compound & symmetry & method & result \\
\hline
Sn$_{2}$W$_{3}$Cl$_{14}$ & P1, No. 1 & r2SCAN+U+rVV10 & energy above the convex hull 70 meV/atom; mass density 4.19 g/cm^3 \\
Mg$_{3}$RhGa$_{3}$ & C2/m, No. 12 & r²SCAN & average atomic basin volume of magnesium from Bader analysis 6.9 Å^3; average atomic basin volume of rhodium from Bader analysis 27.4 Å^3; average atomic basin volume of gallium from Bader analysis 26.5 Å^3 \\
(C$_{6}$H$_{6}$O$_{2}$)(C$_{10}$H$_{2}$N$_{4}$) & P-1, No. 2 & r2SCAN+rVV10 shifted to the HSE06 gap & n(0) 1.95; electronic part of the relative permittivity (ε$_{el}$) 3.79; optical anisotropy Δn in the long-wavelength limit 0.504; birefringence at a wavelength of 589 nm 2.057; direct absorption onset at α = 1 μm⁻¹ 1.67 eV; calculated blueshift of the absorption onset from the bandgap 0.14 eV \\
TiPd4Au2 & C2/m & r²SCAN & modulus of elasticity in shear 49.9 GPa; modulus of elasticity in tension 137 GPa; ν 0.37; mass density 13.2 g/cm^3; incompressibility K 176 GPa; universal elastic anisotropy (A$_{U}$) 1.2 \\
Ta$_{5}$V$_{5}$Ga$_{6}$ & Pm, No. 6 & r²SCAN & E$_{form}$ -0.3 eV/atom \\
CuMnO2F2 & Cmmm & r2SCAN+U+rVV10 & minimum Cu–O interatomic distance 1.86 Å; minimum Mn–O interatomic distance 1.86 Å; minimum Mn–F interatomic distance 1.95 Å \\
Fe$_{4}$Rh$_{5}$Cu & P4/mmm, No. 123 & r²SCAN & imaginary part of the interband dielectric function at 3 eV 22; imaginary part of the interband dielectric function at 5 eV 6.3 \\
Cs$_{3}$AcNp$_{2}$O$_{9}$ & P-3m1, No. 164 & r2SCAN+U & average QTAIM charge of Cs 0.84 e; average QTAIM charge of Ac 2.32 e; average QTAIM charge of Np 2.81 e; average QTAIM charge of O -1.16 e \\
FeNbTe$_{2}$ & Pmna, No. 53 & r2SCAN+rVV10 & on-site magnetic moment m_Fe 2.52 μB; on-site magnetic moment m_Nb -0.37 μB \\
Sc$_{2}$Pt$_{2}$Zn$_{3}$ & C2/m, No. 12 & r²SCAN & electron occupation of the 3d subshell per scandium atom 2.0; centroid of the occupied Sc 3d PDOS (E$_{F}$ = 0) -2.33 eV; electron occupation of the 5d subshell per platinum atom 9.2; centroid of the occupied Pt 5d PDOS (E$_{F}$ = 0) -3.76 eV; electron occupation of the 3d subshell per zinc atom 10; centroid of the occupied Zn 3d PDOS (E$_{F}$ = 0) -7.44 eV \\
Ba$_{3}$InGe & C2/m, No. 12 & r²SCAN & nearest-neighbour spacing d(Ge–Ge) 2.57 Å; minimum Ba–Ge interatomic distance 3.27 Å; minimum Ba–In interatomic distance 3.37 Å \\
WMo$_{2}$Te$_{2}$Se$_{4}$ & P3m1, No. 156 & r2SCAN+rVV10 shifted to the HSE06 gap & real part of the refractive index at 589 nm with the electric field perpendicular to c 4.81; RI at 589 nm (along c) 3.56 \\